DFT results

crystal, space group, case, functional, remark, result
the gas-phase reaction MoOF3 + NH3 → MoOF2(NH2) + HF, -, -, transition-state theory on ωB97M-V//PBE0-D3(BJ), not checked against measurements; the saddle lies below the separated products; the barrier from the reactants' complex may be much higher, log10 of the rate per molecule in s⁻¹ under 100 Pa of the co-reactant (200 °C) 0.1; log10 of the rate per molecule in s⁻¹ under 100 Pa of the co-reactant (300 °C) 0.5; log10 of the rate per molecule in s⁻¹ under 100 Pa of the co-reactant (400 °C) 0.8
amorphous SiO2 with 4.1 OH/nm², -, "band of the antisymmetric N-C stretch of CH3 bonded to N (mixed with the skeletal bend at Si bonded to C, two N and O; rock of CH3 bonded to N; one mode per cell) at the reacting site after the step O-H* + SiMe2(NMe2)2 → O-SiMe(NMe2)2* + CH4, cell covering 1.5 square nanometres", rev-vdW-DF2, "not checked against measurements; one small patch, and a learned potential made the glass; the product may have lower forms", "infrared intensity (per cell, field normal to the surface) 9.4 km/mol"
clean Ir(111) surface after uptake of 11.8 Br atoms/nm², -, "reaction Br(g) → Br(surface), simulation cell with a 0.76 nm² cross-section parallel to the surface", rev-vdW-DF2//r2SCAN+rVV10, "r2SCAN+rVV10 missed its lab check; a rebuilt layer, which a real surface needn't reach", mean reaction energy (from zero up to this coverage) -2.33 eV
splitting of a free CHF2CF2 molecule into neutral C2F4 and H fragments, -, "parent molecule: 1,1,2,2-tetrafluoroethyl radical", PBE0-D3(BJ)//ωB97X-D3(BJ), not checked against measurements, bond dissociation energy at 0 K 2.12 eV
diamond cubic silicon, -, "interstitial chlorine diffusion, path: the lowest for long-range travel, charge +1", r²SCAN, this method missed its lab check, lowest principal value of the saddle's elastic dipole less the ground state's orientation average (positive if it expands the crystal) -3.7 eV; middle principal value of the saddle's elastic dipole less the ground state's orientation average (positive if it expands the crystal) 0.3 eV; highest principal value of the saddle's elastic dipole less the ground state's orientation average (positive if it expands the crystal) 8.2 eV
aqueous reaction H3PO4 + Si(OH)3(OSiF2(OSi(OH)3)) → SiF2(OSi(OH)3)(OP(O)(OH)2) + Si(OH)4, -, "non-ionized species at 1 mol·L⁻¹ in pure water, solvent not modeled explicitly", LC-ωPBE-D3(BJ)/SMD//B3LYP-D4, checked against only a few measurements, Gibbs energy of reaction at 25 °C 13.5 kJ/mol
niobium disilicide, "P6_222, hexagonal", "suspended 0.84 nm diameter [2-1-10]-oriented nanowire, 18-atom Nb6Si12 repeat unit, axial transport at 300 K", PBEsol + non-self-consistent spin-orbit coupling on rescaled r2SCAN geometries, not checked against measurements; partly reconstructed from the ideal cut, ballistic conductance (Fermi level shifted by -0.2 eV) 3.71 G₀; ballistic conductance (Fermi level shifted by -0.1 eV) 4.56 G₀; ballistic conductance (Fermi level shifted by +0.1 eV) 2.25 G₀; ballistic conductance (Fermi level shifted by +0.2 eV) 3.32 G₀
the aqueous cleavage of the Si-Sn bond of Si(OH)3-SnH3 (a cluster model of SiGeSn) by HF2⁻, -, "3 further explicit waters, etchant at 1 mol/L, associative path", LC-ωPBE-D3(BJ)/SMD//B3LYP-D4, this method missed its lab check, "Gibbs energy barrier at 25 °C (largest rise from the reactants or any minimum reached first) 48.9 kJ/mol; log10 of the Eyring rate per bond in s⁻¹ (25 °C, 1 mol/L of etchant) 4.2"
"threefold-coordinated Ge with two Si and one Ge neighbours and an unpaired dangling bond, near SiO2 on relaxed Si0.5Ge0.5(001)", -, "0.5 Å into the Si0.5Ge0.5 from interface 2, total charge 0, reaction: Ge• + H2 → Ge-H + H", RPBE, "one path at one site in one model; the released atom ends up bonded, not free; more than one step, with one saddle converged; the same calculation in HSE06 missed its lab check", forward barrier 1.75 eV
180° ferroelectric domain wall parallel to (100) in the polar orthorhombic (Pca2_1) phase of ZrO2, -, "with the tetragonal pattern reversed and the polar layers in register, at +2% biaxial strain across the polar axis", r2SCAN+rVV10, not checked against measurements, "calculated band gap (of a single domain, on the supercell's k-mesh) 4.40 eV; calculated band gap (with the walls, on the supercell's k-mesh) 4.03 eV; valence band edge relative to a single domain's 0.25 eV; conduction band edge relative to a single domain's -0.12 eV"
oxygen ingress at the Ni/Si-terminated (111) face of NiSi, -, "axes b < a < c, the most weakly bound atom of an adsorbed layer of 5.2 O atoms/nm² (4 per cell), with the others left on the surface, from its most stable site on the surface to that up to 2.15 Å deep", rev-vdW-DF2, "not checked against measurements; the layer reconstructs the surface, and other reconstructions may be lower; rough, as the saddle is mainly a motion of other atoms; the saddle leads to a state with a displaced host atom", zero-point correction to the barrier -0.03 eV; rate prefactor (300 °C) 8.1e+12 s⁻¹
an adlayer of Cp on Mo(110), -, 1.12 nm² cell, rev-vdW-DF2, not checked against measurements, "mean formation energy per adsorbate (0.9 per nm², against CH4(g) and H2(g)) 3.50 eV; mean formation energy per adsorbate (1.8 per nm², against CH4(g) and H2(g)) 3.51 eV; mean formation energy per adsorbate (2.7 per nm², against CH4(g) and H2(g)) 3.58 eV; mean formation energy per adsorbate (3.6 per nm², against CH4(g) and H2(g)) 3.65 eV"
amorphous Si3N4 substrate covered with NH2 at 4.3 per nm² and NH at 4.3 per nm², -, "etch step (*N)Si(OH)3 + H2O(g) → *NH + Si(OH)4(g) (H2O breaking the last Si-N back bond; once the site has reacted with 2 H2O), Si site, reactant r(Si-O) = 1.62, 1.64, 1.64 Å and r(Si-N) = 1.75 Å, rupture of the 1.75 Å bond, A_cell = 1.16 nm²", transition-state theory on HSE06-D3(BJ)//r2SCAN+rVV10, "r2SCAN+rVV10 missed its lab check on barriers; its edge-sharing tetrahedra may be unusually reactive; one patch of a glass that a learned potential made; one site of one small amorphous model; the surface is metastable, as it has a lower form", "log10 of the rate of crossing the barrier in s⁻¹ (from the gas at 1 Torr, per free site, 25 °C) -18.0; log10 of the rate of crossing the barrier in s⁻¹ (from the gas at 1 Torr, per free site, 250 °C) -9.4; log10 of the rate of crossing the barrier in s⁻¹ (from the gas at 1 Torr, per free site, 600 °C) -4.7; log10 of the rate constant of crossing the barrier in s⁻¹ (from the adsorbed state, 25 °C) -14.9; log10 of the rate constant of crossing the barrier in s⁻¹ (from the adsorbed state, 250 °C) -3.4; log10 of the rate constant of crossing the barrier in s⁻¹ (from the adsorbed state, 600 °C) 2.7"
ordered Hf0.5Zr0.5O2, "P2_1, monoclinic", "antimony substitutional on hafnium (SbHf), ordered alloy", r2SCAN with HSE06 band edges, such peaks were too low in GaN; this method missed its lab check on levels, emission peak if radiative (hole capture at charge -1) 1.95 eV
reaction Ir(cod)* → Ir* + cod* on Si-terminated IrSi(011) (axes b < a < c), -, "cod: 1,5-cyclooctadiene", RPBE//rev-vdW-DF2, this method puts whole depositions too far uphill, reaction energy (each species adsorbed separately) 1.81 eV
SiF2 on clean Cu(111), -, "non-dissociative adsorption, θ = 1.14 nm⁻²", vdW-DF2, -, shortest bond from adsorbate Si to surface Cu 2.36 Å
"m-ZrO2 (-111) slab in vacuum (P21/c, 6 cation layers)", -, "clean film with 2 Y on the Zr sublattice and 1 O vacancy per cell (A = 44 Å²), Y in the second-outermost cation layer", PBEsol on r2SCAN+rVV10 geometries, the same calculation in r2SCAN+rVV10 missed its lab check, segregation energy from the film's middle (negative if favorable) -0.269 eV per Y
"hydroxylated anatase TiO2(001) with 4.7 singly coordinated OH per nm², after adsorbing 4.7 HCl per nm²", -, simulation cell with a 1.28 nm² cross-section parallel to the surface, r2SCAN+rVV10, -, shift of the vacuum level from the unmodified surface (against the potential deep in the slab) 0.59 eV
"vacancy-compensated Ba-doped HfO2 (monoclinic, P21/c) with 3.12% Ba on cation sites and 1.56% vacancies on O sites", -, "coherent with the (111) plane of the polar phase at +1% biaxial strain, in its own most stable orientation, one SQS supercell (Hf31BaO63)", DFT-LDA, not checked against measurements, "mean static permittivity (at fixed strain) 18.6; static permittivity normal to the film (at fixed strain, with its long axis at about 55° to the film's normal, its twofold axis at about 55° to the film's normal and the normal within its obtuse angle) 20.1; mean optical permittivity 5.15; lowest principal static permittivity (at fixed strain) 16.2; middle principal static permittivity (at fixed strain) 19.2; highest principal static permittivity (at fixed strain) 20.4"
CH2NH* on Si-terminated C54-TiSi2(111), -, -, rev-vdW-DF2, -, zero-point energy change on adsorption 0.08 eV; net Bader charge on the adsorbate -1.23 e; work function change on adsorption (one adsorbate per 1.36 nm²) -0.44 eV; highest harmonic wavenumber of the adsorbate 3398 cm-1
tetragonal (P42/nmc) HfO2 with C on 3.12% of the cation sites, -, "stress-free, one quasi-random Hf31CO64 cell", r2SCAN+rVV10, "not checked against measurements; the tetragonal cell is distorted, and is tetragonal only on average", shortest edge of the pseudocubic cell 5.045 Å; middle edge of the pseudocubic cell 5.076 Å; longest edge of the pseudocubic cell 5.192 Å
bare W(110) surface, -, "MoCl5 adsorbed on a full inhibitor layer of 1,2,4-triazole (bound by triazole → C2H3N3*; 2.7 per nm²), less one molecule per cell,, 1.48 nm² periodic slab, gas held at 10 Pa", transition-state theory on r2SCAN+rVV10, not checked against measurements; with estimated vibrations, "log10 of the equilibrium fractional coverage by the intact molecule, ignoring reactions (400 °C) 0.0"
individual Ru atom on a free-standing 1H-WSe2 monolayer in which O occupies one Se site of the upper Se plane, -, at the global energy minimum, r2SCAN+rVV10, a lower state that displaces an atom of the sheet isn't counted, shortest Ru-Se distance 2.40 Å
STO, "Pm-3m, cubic", "cubic perovskite phase, pure shear stress on the (001) plane in the [100] direction", GGA-PBEsol, "in r2SCAN the structure is unstable, or nearly so, even before it's strained", true shear stress (at 1.4% shear strain) 1.60 GPa; true shear stress (at 3.5% shear strain) 4.01 GPa; true shear stress (at 7% shear strain) 8.07 GPa; true shear stress (at 10.5% shear strain) 12.2 GPa; true shear stress (at 14% shear strain) 16.4 GPa; true shear stress (at 17.5% shear strain) 20.5 GPa
wurtzite aluminum nitride, -, "hydrogen–vacancy complex (H_i–V_N), charge -1, spin 1/2, about C1 symmetry, nucleus: H with 2 Al at 1.64 to 1.65 Å, part of the defect, 3.28 Å from the atom with the most spin", HSE, -, isotropic ¹H hyperfine coupling a -3.31 MHz; axial ¹H hyperfine coupling b (A∥ = a + 2b) -2.94 MHz; net spin on the atom (in its Voronoi cell) 0.036 electrons; net s spin on the atom (in its PAW sphere) -0.001 electrons
clean TiN (100) facet, -, "reaction Mo(NtBu)2(NMe2)2 → C12H29MoN4* + H* (by C-H scission, with the H going to the surface's N; Mo(NtBu)2(NMe2)2 = bis(tert-butylimido)bis(dimethylamido)molybdenum), cell footprint 1.78 nm²", rev-vdW-DF2//r2SCAN+rVV10, not checked against measurements; other bonds change too; the product is barely a minimum, reaction energy (from the separated reactants to the adsorbed products) -1.67 eV
gas-phase reaction SiI(NMe2)3 → Si(NMe2)3 + I, -, -, a collision-limit estimate on ωB97M(2)//PBE0-D3(BJ), not checked against measurements, log10 of an upper bound on the high-pressure rate constant in s⁻¹ (200 °C) -21.2; log10 of an upper bound on the high-pressure rate constant in s⁻¹ (300 °C) -14.5; log10 of an upper bound on the high-pressure rate constant in s⁻¹ (400 °C) -9.7
single Fe atom on freestanding 1T-ZrS2 monolayer with one S vacancy in the top S layer, -, "as adsorbed, incident from above", r2SCAN+rVV10, -, Bader charge of Fe 0.22 e; Hirshfeld moment of Fe 2.99 μB; net spin moment 2 μB; shortest Fe-S distance 2.29 Å; shortest Fe-Zr distance 2.72 Å
substitutional Pt at a lattice site 4.5 Å below the stepped Rh(211) surface, -, -, RPBE on rescaled rev-vdW-DF2 geometries, the same calculation in rev-vdW-DF2 missed its lab check on pure metals, "substitution energy (Pt taken from solid Pt, Rh returned to solid Rh) -0.06 eV"
gaseous SnHEt3⁺, -, "doublet, cation of: triethylhydridotin", ωB97X-D3(BJ), -, Sn-H distance (center to ligand) 1.699 Å; shortest Sn-C distance (center to ligand) 2.116 Å; longest Sn-C distance (center to ligand) 2.466 Å; smallest C-Sn-C angle 97 degrees; largest C-Sn-C angle 121 degrees; smallest C-Sn-H angle 96 degrees
V_Ga near the interface of pseudomorphic Al0.5Ga0.5N on GaN(0001), -, "6.0 Å into the Al0.5Ga0.5N from interface 2, the N face, (000-1), of GaN against Al0.5Ga0.5N, at a site bonded to 4 N, Fermi level at the VBM of GaN, against α-Ga", HISS, one site in one model; a nearby site is lower; a lower state of another sort isn't counted; a hybrid's energy for a metal is a doubtful reference; not checked against measurements, formation energy (charge -3) 13.95 eV
electron-induced dipolar dissociation of gaseous Ga(NH2)3 into Ga(NH2)2⁺ and NH2⁻, -, -, ωB97M-V//ωB97X-D3(BJ), not checked against measurements, thermochemical threshold energy at 0 K 9.73 eV